HfTaB4 (P6/mmm, No. 191) by r2SCAN => plasma frequency 7.38 eV, √⟨v_F²⟩ 9.76 ×10⁵ m/s, product of electrical resistivity ρ and carrier mean free path λ 8.98 ×10⁻¹⁶ Ω m², minimum plasma energy ħω_p 7.11 eV, highest plasma frequency ωp in any direction 7.51 eV, electrical resistivity times electron mean free path (ρ·λ) for transport along the best axis 8.60 ×10⁻¹⁶ Ω m²
BaAg4Sb3 (P4/mmm) by r2SCAN+rVV10 => plasma frequency 3.59 eV, √⟨v_F²⟩ 6.67 ×10⁵ m/s, product of electrical resistivity ρ and carrier mean free path λ 26.4 ×10⁻¹⁶ Ω m²
Ca2Rh4InSb3 (P-4m2, No. 115) by r2SCAN => plasma frequency 3.54 eV, √⟨v_F²⟩ 4.36 ×10⁵ m/s, product of electrical resistivity ρ and carrier mean free path λ 18.1 ×10⁻¹⁶ Ω m², minimum plasma energy ħω_p 2.98 eV, highest plasma frequency ωp in any direction 3.78 eV, electrical resistivity times electron mean free path (ρ·λ) for transport along the best axis 15.6 ×10⁻¹⁶ Ω m²
Ca6PtAg (Amm2, No. 38) by r2SCAN => plasma frequency 3.16 eV, √⟨v_F²⟩ 4.21 ×10⁵ m/s, product of electrical resistivity ρ and carrier mean free path λ 22.4 ×10⁻¹⁶ Ω m², minimum plasma energy ħω_p 2.89 eV, highest plasma frequency ωp in any direction 3.51 eV, electrical resistivity times electron mean free path (ρ·λ) for transport along the best axis 19.0 ×10⁻¹⁶ Ω m²
ScZrCoGe2 (C2/m) by r2SCAN => plasma frequency 2.15 eV, √⟨v_F²⟩ 2.76 ×10⁵ m/s, product of electrical resistivity ρ and carrier mean free path λ 31.5 ×10⁻¹⁶ Ω m², minimum plasma energy ħω_p 1.69 eV, highest plasma frequency ωp in any direction 2.71 eV, electrical resistivity times electron mean free path (ρ·λ) for transport along the best axis 21.6 ×10⁻¹⁶ Ω m²
Ba2Pd6PtGe (C2/m, No. 12) by r2SCAN => plasma frequency 2.50 eV, √⟨v_F²⟩ 4.26 ×10⁵ m/s, product of electrical resistivity ρ and carrier mean free path λ 35.9 ×10⁻¹⁶ Ω m², minimum plasma energy ħω_p 2.07 eV, highest plasma frequency ωp in any direction 2.74 eV, electrical resistivity times electron mean free path (ρ·λ) for transport along the best axis 29.4 ×10⁻¹⁶ Ω m²
MoP4 (C2/c) by r2SCAN => plasma frequency 0.95 eV, √⟨v_F²⟩ 3.16 ×10⁵ m/s, product of electrical resistivity ρ and carrier mean free path λ 179 ×10⁻¹⁶ Ω m², minimum plasma energy ħω_p 0.84 eV, highest plasma frequency ωp in any direction 1.00 eV, electrical resistivity times electron mean free path (ρ·λ) for transport along the best axis 163 ×10⁻¹⁶ Ω m²
LaScGe3 (P63/mmc, No. 194) by r2SCAN => plasma frequency 3.37 eV, √⟨v_F²⟩ 4.66 ×10⁵ m/s, product of electrical resistivity ρ and carrier mean free path λ 22.8 ×10⁻¹⁶ Ω m², minimum plasma energy ħω_p 3.16 eV, highest plasma frequency ωp in any direction 3.76 eV, electrical resistivity times electron mean free path (ρ·λ) for transport along the best axis 17.3 ×10⁻¹⁶ Ω m²